We ran PBE on LiSbCr₄O₈ [Imm2] (remark: doubtful: it includes the strain energy of another functional's geometry) and found that its formation energy is -1.8 eV per atom.

We ran PBE on Sn₂ZnMgO₆ [R3] and found that its formation energy is -1.8 eV per atom.

We ran PBEsol on ZnMgO₂ [R3m] and found that its formation energy is -2.1 eV per atom.

We ran PET-MAD-S 1.6 (machine-learned potential) on InGaSeTe [Fmmm] and found that its formation energy is -0.5 eV per atom.

When SbTlSe2 [R-3m] is calculated with PBEsol, the formation energy is -0.3 eV per atom.

When K2AgMnF6 [Fm-3m] is calculated with PW91 (remark: doubtful: it includes the strain energy of another functional's geometry), the formation energy is -2.4 eV per atom.

We ran PBE+D3(BJ) on Ga₃InS₄ [P3m1] and found that its formation energy is -0.7 eV per atom.

When Ti₂WSiO₈ [Pm] is calculated with PBEsol, the formation energy is -2.7 eV per atom.

We ran r²SCAN on Zr₅TiN₆ [P-6m2] and found that its formation energy is -1.9 eV per atom.

When TiWSe₂Te₂ [P-6m2] is calculated with LDA (remark: doubtful: it includes the strain energy of another functional's geometry), the formation energy is -0.5 eV per atom.

When SnNbPb₂Se₆ [P4/mmm] is calculated with MS2 (remark: doubtful: it includes the strain energy of another functional's geometry), the formation energy is -0.2 eV per atom.

When SnTi₂CdO₆ [R3] is calculated with SevenNet-0 (machine-learned potential), the formation energy is -2.3 eV per atom.

When YGa3N4 [P-6m2] is calculated with LDA (remark: doubtful: it includes the strain energy of another functional's geometry), the formation energy is -0.7 eV per atom.

We ran r²SCAN on ZrHfPb₂O₆ [I4/m] (remark: doubtful: it includes the strain energy of another functional's geometry) and found that its formation energy is -2.7 eV per atom.

When SiGe [P-6m2] is calculated with LDA, the formation energy is 0.0 eV per atom.

We ran PBEsol on GaCr₂ [I4/mmm] and found that its formation energy is -0.1 eV per atom.

When Al₄ThC₄ [I4/m] is calculated with r2SCAN+SOC (remark: doubtful: it includes the strain energy of another functional's geometry), the formation energy is -0.4 eV per atom.

We ran PET-MAD-S 1.6+D3(BJ) (machine-learned potential) on ScInN2 [Cm] and found that its formation energy is -1.1 eV per atom.

We ran PBE on ZnCaPI [R3m] and found that its formation energy is -1.0 eV per atom.

We ran r²SCAN on TaNa₃O₈ [I-42m] and found that its formation energy is -1.5 eV per atom.

When Al₂Hg₃S₆ [R3] is calculated with LAK (remark: doubtful: it includes the strain energy of another functional's geometry), the formation energy is -0.6 eV per atom.

We ran PBEsol on MoPb2 [I4/mmm] and found that its formation energy is 0.6 eV per atom.

We ran PBEsol on ZnCdCl₄ [I-4] and found that its formation energy is -1.1 eV per atom.

We ran optB88-vdW on Mo₂TaS₃Se₃ [P3m1] and found that its formation energy is -0.9 eV per atom.

When ZnMg₅Se₆ [Cmmm] is calculated with PBE, the formation energy is -1.1 eV per atom.

We ran PET-OMAD-S+D3(BJ) (machine-learned potential) on a two-dimensional crystal of As₂Te₃ and found that its formation energy is 0.2 eV per atom.

We ran PBE on SnTiSr₂O₆ [I4/m] and found that its formation energy is -2.7 eV per atom.

When PbHfSrBaO₆ [F-43m] is calculated with r²SCAN, the formation energy is -2.8 eV per atom.

When PbGeO₂S₂ [Cmmm] is calculated with PBE, the formation energy is -0.5 eV per atom.

We ran r²SCAN on K2CdSe2O6 [R-3m] (remark: doubtful: it includes the strain energy of another functional's geometry) and found that its formation energy is -1.4 eV per atom.

Experiment gives ZrS2 (P-3m1) a formation enthalpy of -135.3 kcal/mol (298 K). When ZrS₂ [Fm-3m] is calculated with PET-OMAD-S (machine-learned potential), the formation energy is -1.4 eV per atom.

When SnSi3Ge4 [P3m1] is calculated with PET-MAD-S 1.6 (machine-learned potential), the formation energy is 0.1 eV per atom.